compound  space group  system  method  remark  calculated minimum direct band gap [eV]
tetragonal NaLiSeO4  I-4  (100) facet, 5.3 Å thick  HSE06 hybrid DFT  -  6.189
hexagonal Na3Ba3PBi2  P-62m  (10-10) facet, 21.7 Å thick  HISS  -  0.900
SrOs2O6  P-31m  (11-20) surface, 10.6 Å film  HSE06 hybrid DFT  doubtful: the cells may differ in a second way, such as a distortion that only some of them made, so their differences needn't come from the stated change  0.369
α-sodium tetrahydroaluminate  -  (101) facet, 9.0 Å thick  r2SCAN meta-GGA  -  5.246
monoclinic LaBiO4  C2/c  -  HSE06 hybrid DFT  -  2.692
rhombohedral Hf3S2SeTe3  R3  ultrathin sheet, 1 layer thick  HSE06+D3(BJ)  -  1.265
orthorhombic CaBi2O4  Fdd2  (010) facet, 8.9 Å thick  HSE06 hybrid DFT  -  3.386
ScSiTe3  P-31m  sheet, 1 layer  HSE06+D3  -  1.774